low-density amorphous InGaZnO4 (5.24 g/cm³), Zn atom (neighbours O at 1.86 and 2.00 Å; H at 1.64 Å; nearest metal Ga at 2.74 Å; 1.59 Å from the defect) at an O vacancy holding one H (charge 0; as H on metal; the missing O was bonded to 2 Ga and 1 Zn; nearest metals Zn at 1.6 Å, Ga at 1.9 Å, Ga at 2.7 Å, Zn at 2.8 Å and Zn at 3.6 Å) by LAK on r2SCAN geometries (remark: a learned potential made the glass; this form is never the stable one in HSE06) → local s spin magnetization inside the PAW sphere -0.001 electrons, α minus β p-electron population in the atom's PAW sphere 0.035 electrons, local d spin magnetization in the PAW sphere 0.021 electrons